Simulation summary

Calculations on the (110) MoO2 surface (space group Fm-3m) (8.7 Å thick) with HSE yield an avg. NN distance rNN of 2.051 Å, a film thickness t from the outermost nuclear positions of 6.905 Å and a min. internuclear distance of 1.990 Å.

With HSE, we obtain for SrRuGe3 (space group I4mm) a theoretical VBM–CBM gap of 0.00 eV.

With r²SCAN+SOC, we obtain for Br_N in MoN (space group P3m1) (sublattice concentration 1/18) a N(E) within ~0.4 eV of EF of 0.544 states/eV per atom.

With SCAN+rVV10, we obtain for Pt_Cu (q = 0) in Pt3Cu2 (space group R-3m) (supercell of 35 atoms) a N(E) within ~0.4 eV of EF of 0.788 states/eV per atom.

Calculations on a neutral W vacancy (next to 9 Al and 3 Cu) in W2AgCuAl8 (space group P312) (36-atom cell) with r²SCAN+SOC yield a N(E) within ~0.4 eV of EF of 0.447 states/eV per atom.

With r²SCAN+D3(BJ)-ATM, we obtain for Cd_In (next to 1 P and 3 Sb) in ordered In0.4Al0.6P0.6Sb0.4 (space group R3m) (sublattice concentration 1/8) a ΔE_sub of 0.03 eV.

Calculations on the (110) surface of Cu2HgGeSe2Te2 (space group Fmm2) (6.0 Å film) with r²SCAN yield a theoretical VBM–CBM gap of 0.74 eV.

With HSE, we obtain for ordered Mo0.5W0.5InO4 (space group P-1) a maximum local spin moment of 1.652 μB.

With LDA, we obtain for a neutral Cu-on-Ni antisite in Ni2CuSb (space group Fm-3m) (32-atom cell) a N(E) within ~0.4 eV of EF of 0.498 states/eV per atom.

With HSE, we obtain for the (110) CoNi2 surface (space group C2/c) (10.6 Å thick) (remark: doubtful) a vacuum work function of 4.37 eV.

Calculations on Ta3Sn (space group P4/mmm) with r²SCAN yield a lattice parameter a of 4.442 Å and a lattice parameter c of 3.757 Å.

Calculations on In substituting for Te in Rb2TeCl6 (space group I4/m) (1 in 4) with HSE yield a total magnetization of the cell of 1 μB and a maximum local spin moment of 0.085 μB.